First-principles data

[GLLB-SC] ordered Ba0.5Ca0.5Se0.5Te0.5 (P21/m) (remark: doubtful): mean electron mass = 0.40 electron masses